First-principles data

r2SCAN ΔSCF on r2SCAN+rVV10 geometries gives a surface Mo atom (bonded to 10 Mo, and to 2 Cl and W of the adsorbate; 0.2 Å above the adsorbate-free surface's top heavy atom) beside reacted WCl6 (split into Cl2W (on Mo) and 4 × Cl (on Mo)) on bare Mo(110) surface (coverage 0.89 per nm²) (remark: its lab check passed, but had no case like this; other products may be lower) a Mo 3d5/2 binding energy (referenced to the Fermi level, calibrated to one measured line) of 227.87 eV, a Mo 3d5/2 CLS relative to the substrate component of -0.03 eV, a Mo 3d5/2 initial-state shift vs. the substrate line of 0.19 eV and a Mo 3d5/2 core-level shift from the substrate line (final-state part only) of -0.22 eV.